Simulation summary

r²SCAN+U gives Ag3UCl2F6 (space group C2/m) a 4d-projected electron count per Ag site in the occupied bands of 9.9, a band center ε_4d − E_VBM of occupied Ag states of -1.71 eV, a 6d-projected electron count per U site in the occupied bands of 1.3, a band center ε_6d − E_VBM of occupied U states of -5.65 eV, a 5f-projected electron count per U site in the occupied bands of 2.4 and a band center ε_5f − E_VBM of occupied U states of -3.07 eV.
r²SCAN gives V2Fe2Co2GaAl (space group P-4m2) a 3d-projected electron count per V site in the occupied bands of 3.9, an occupied V 3d band center relative to the Fermi level of -2.51 eV, a 3d-projected electron count per Fe site in the occupied bands of 6.9, an occupied Fe 3d band center relative to the Fermi level of -2.18 eV, a 3d-projected electron count per Co site in the occupied bands of 7.8 and an occupied Co 3d band center relative to the Fermi level of -2.63 eV.
r²SCAN+U gives Tl3CuZn2F9 (space group C2/m) a 6s-projected electron count per Tl site in the occupied bands of 1.9, a band center ε_6s − E_VBM of occupied Tl states of -1.88 eV, a 6p-projected electron count per Tl site in the occupied bands of 0.5, a band center ε_6p − E_VBM of occupied Tl states of -3.55 eV, a 3d-projected electron count per Cu site in the occupied bands of 9.1 and a band center ε_3d − E_VBM of occupied Cu states of -3.63 eV.
r²SCAN+rVV10 gives C7H5Cl5OTi (space group P-1) a 3d-projected electron count per Ti site in the occupied bands of 2.2, a band center ε_3d − E_VBM of occupied Ti states of -2.67 eV, a 1s-projected electron count per H site in the occupied bands of 0.7, a band center ε_1s − E_VBM of occupied H states of -4.89 eV, a 2p-projected electron count per C site in the occupied bands of 2.7 and a band center ε_2p − E_VBM of occupied C states of -4.12 eV.
r²SCAN gives Ba2Ag3InSn4 (space group P-4m2) a 5p-projected electron count per Ba site in the occupied bands of 6.0, an occupied Ba 5p band center relative to the Fermi level of -13.82 eV, a 4d-projected electron count per Ag site in the occupied bands of 9.8, an occupied Ag 4d band center relative to the Fermi level of -4.99 eV, a 5s-projected electron count per In site in the occupied bands of 1.2 and an occupied In 5s band center relative to the Fermi level of -6.01 eV.
r²SCAN+rVV10 predicts that cubic CsPbBr3 has a 5p-projected electron count per Cs site in the occupied bands of 6.0, a band center ε_5p − E_VBM of occupied Cs states of -8.52 eV, a 6s-projected electron count per Pb site in the occupied bands of 1.9, a band center ε_6s − E_VBM of occupied Pb states of -7.30 eV, a 6p-projected electron count per Pb site in the occupied bands of 1.5 and a 4p-projected electron count per Br site in the occupied bands of 5.5.
r²SCAN predicts that stannite-type Cu2ZnSnS4 has a 5p-projected electron count per Sn site in the occupied bands of 2.0, a 3p-projected electron count per S site in the occupied bands of 4.9 and a band center ε_3p − E_VBM of occupied S states of -4.22 eV.
r²SCAN predicts that Ti4ZnGaC2 (space group P-6m2) has a 4p-projected electron count per Ga site in the occupied bands of 2.3, an occupied Ga 4p band center relative to the Fermi level of -2.46 eV, a 2p-projected electron count per C site in the occupied bands of 3.4 and an occupied C 2p band center relative to the Fermi level of -3.40 eV.